Calculated properties

Calculations on a (101)-oriented RhMo₂O₆ surface (space group No. 136) with DFT-r2SCAN yield a γ_surf of 0.9 J/m².

Calculations on the (011) surface of LaNbO4 (space group P21/c) with r2SCAN+rVV10 yield a γ_surf of 1.1 J/m².

Calculations on the (142) surface of Ti3V5Co8Cu3Si8 (space group Pmm2) (no spin) with DFT-r2SCAN (remark: may be polar) yield a γ_surf of 2.4 J/m².

Calculations on a (211)-oriented YAgSn₂ surface (space group No. 123) with DFT-r2SCAN yield a γ_surf of 0.8 J/m².

Calculations on a (001)-oriented KTaTeO₆ surface (space group No. 74) with DFT-r2SCAN (remark: may be polar) yield a γ_surf of 1.3 J/m².

With DFT-r2SCAN, we obtain for a (100)-oriented YZrRe₂Os₂ surface (space group No. 36) a γ_surf of 2.6 J/m².

Calculations on a (102)-oriented ScTe₃ surface (space group No. 11) with vdW-DF-cx (remark: perhaps lowered by a distortion) yield a γ_surf of 0.3 J/m².

Calculations on the (130) surface of Ti2O3 (space group Immm) with DFT-r2SCAN yield a γ_surf of 0.9 J/m².

With DFT-r2SCAN, we obtain for a (213)-oriented CdSnP₂ chalcopyrite surface (remark: may be polar) a γ_surf of 0.8 J/m².

With DFT-r2SCAN, we obtain for a (131)-oriented Hf₂ZrO₆ surface (space group No. 29) (remark: may be polar) a γ_surf of 1.6 J/m².

Calculations on the (0001) surface of GaGeSe (space group R-3m) with DFT-r2SCAN yield a γ_surf of 0.0 J/m².

With r2SCAN+rVV10, we obtain for a (112)-oriented Hg₅In₂S₈ surface (space group No. 119) a γ_surf of 0.5 J/m².

With DFT-r2SCAN, we obtain for a (211)-oriented Fe₃Zn₂B surface (space group No. 213) a γ_surf of 2.1 J/m².

Calculations on a (331)-oriented MgRh₂Ga surface (space group No. 225) with DFT-r2SCAN yield a γ_surf of 2.0 J/m².

Calculations on the (0001) surface of Sr2BeZn3P4 (space group P-3m1) with DFT-r2SCAN yield a γ_surf of 0.6 J/m².

With DFT-r2SCAN, we obtain for a (110)-oriented RhIr₃Si₂ surface (space group No. 115) a γ_surf of 2.2 J/m².

With DFT-r2SCAN, we obtain for the (110) surface of LiScC (space group F-43m) a γ_surf of 1.5 J/m².

With DFT-r2SCAN, we obtain for a (110)-oriented Tl₄MoO₅ surface (space group No. 198) a γ_surf of 0.1 J/m².

Calculations on a (112̄0)-oriented Cs₃As surface (space group No. 185) with r2SCAN+rVV10 yield a γ_surf of 0.2 J/m².

With DFT-r2SCAN, we obtain for a (001)-oriented Zn₃Ti₂GeN₆ surface (space group No. 8) (remark: may be polar) a γ_surf of 1.8 J/m².

With DFT-r2SCAN, we obtain for the (100) surface of Cu3MgGaGeO6 (space group C2) a γ_surf of 0.9 J/m².

Calculations on the (0001) surface of Mg2Sb4SiI8 (space group P3m1) with r2SCAN+rVV10 yield a γ_surf of 0.1 J/m².

With r2SCAN+rVV10, we obtain for a (012)-oriented ordered SnTe₀.₅Se₀.₅ surface (space group No. 26) a γ_surf of 0.3 J/m².

With r2SCAN+rVV10, we obtain for a (001)-oriented Na₅TaWSe₈ surface (space group No. 81) (remark: may be polar) a γ_surf of 0.3 J/m².